compound	case	theory	remark	effective piezoelectric coefficient d33,f of a clamped film along the film normal [pm/V]
Pca2₁ Hf0.5Zr0.5O2 with 12.5% Ce on the cation sites	(001) film at 0% biaxial strain, one quasi-random Hf14Zr14Ce4O64 cell, single domain, axis 1 the long one and 3 along the polarization as counted from fluorite	LDA	not checked against measurements	-4.43